Computed values

At the r²SCAN level, V_O–2H complex near the interface of a-Al₂O₃ on a-InGa₃Zn₂O₈ (distance from interface 1 into the amorphous InGa₃Zn₂O₈: 0.3 Å) (remark: one site in one model; the glass itself may hold the carrier; the passivant doesn't stay bonded at the defect; a nearby site is lower; a lower state of another sort isn't counted; includes a wider rearrangement of the stack; an unsure charge correction; its depth differs with its charge; the same calculation in HSE06 missed its lab check) shows a (+4/+2) charge transition level above the a-InGa₃Zn₂O₈ VBM of 1.18 eV. According to HISS, an O vacancy with 2 N in place of 2 O beside it near the interface of amorphous HfO2 on amorphous InGa3Zn2O8 (0.2 Å into the amorphous HfO2 from interface 1) (remark: one site in one model; a metastable level in HSE06; the same calculation in HSE06 missed its lab check) has a (+1/0) charge transition level above the a-InGa₃Zn₂O₈ VBM of 2.54 eV.